First-principles data

[r2SCAN meta-GGA] beta-Si3N4 [P63/m], P on Si's site, in its lowest form at each charge (remark: not checked against measurements): relaxation volume (charge state -1, electron reservoir at the VBM) = 2.2 Å^3, relaxation volume for q = -1, EF at the CBM = -0.1 Å^3, rate of change of the formation energy with equibiaxial tensile strain in (001), charge -1, Fermi level at the top of the valence band = -165 meV/%, strain derivative of the defect formation energy for uniaxial stress along [100] (tensile strain positive), charge state -1, EF at the VBM, minimum over defect orientations = -78 meV/%, max. dE_f/dε over orientations (uniaxial stress ∥ [100], tensile ε > 0, q = -1, EF = E_VBM) = 3 meV/%
[DFT (PBEsol)] fluorite-type CoSi2 [Fm-3m, no. 225], pair made of a boron-on-silicon substitution and the silicon vacancy, most stable configuration on the diffusion path (remark: a rival form or path lies close; not checked against measurements): relaxation volume = -13.1 Å^3
[RPBE] B31 NiSi, pair made of a gold-on-nickel substitution and the nickel vacancy, most stable configuration on the diffusion path (remark: a rival form or path lies close; not checked against measurements): relaxation volume = 6.1 Å^3
[r2SCAN meta-GGA] AlTi [P4/mmm, no. 123], one N atom captured by the Ti monovacancy, 2 Al and 3 Ti around the nitrogen atom (remark: run without spin, though r2SCAN would give the crystal moments; rough, from a coarse k-mesh): relaxation volume = -2.1 Å^3
[RPBE] Al [Fm-3m], Mn on Al's site (remark: the same calculation in PBEsol missed its lab check): relaxation volume = -8.0 Å^3, biaxial strain coefficient of the formation energy, (111) plane, tensile strain positive = 41 meV/%, strain derivative of the defect formation energy under uniaxial tension along [100] = 11 meV/%
[r2SCAN meta-GGA] MgO [Fm-3m], B on Mg's site next to F on O's site, in its lowest form at each charge (remark: not checked against measurements): Ω_rel at q = 0 = 9.9 Å^3, lowest (most negative or least positive) strain derivative of the formation energy among defect orientations, (001) biaxial tension, q = 0 = -195 meV/%, largest (most positive or least negative) strain derivative of the formation energy among defect orientations, (001) biaxial tension, q = 0 = -40 meV/%, dE_f/dε for uniaxial stress ∥ [110] (ε > 0 in tension, q = 0, min. over orientations) = -130 meV/%, dE_f/dε for uniaxial stress ∥ [110] (ε > 0 in tension, q = 0, max. over orientations) = 72 meV/%
[HSE06 hybrid DFT] wurtzite GaN [P6_3mc, no. 186], interstitial tantalum, ground-state structure at each charge state q (remark: the same atoms are lower as another defect; not checked against measurements): relaxation volume (charge state +2, electron reservoir at the VBM) = 22.9 Å^3, relaxation volume for q = +2, EF at the CBM = 35.1 Å^3, rate of change of the formation energy with equibiaxial tensile strain in (001), charge +2, Fermi level at the top of the valence band = -439 meV/%, strain derivative of the defect formation energy for uniaxial stress along [100] (tensile strain positive), charge state +2, EF at the VBM, minimum over defect orientations = -162 meV/%, max. dE_f/dε over orientations (uniaxial stress ∥ [100], tensile ε > 0, q = +2, EF = E_VBM) = -143 meV/%
[HSE06 hybrid DFT] monoclinic ZrO2 [P21/c], C on O's site next to a vacancy of O, in its lowest form at each charge (remark: not checked against measurements): Ω_rel at q = 0 = 4.1 Å^3, formation energy sensitivity to equibiaxial tensile strain in the (001) plane for the defect with charge 0, ∂E_form/∂ε = -53 meV/%, strain derivative of the defect formation energy under uniaxial tension along [100], charge state 0 = -31 meV/%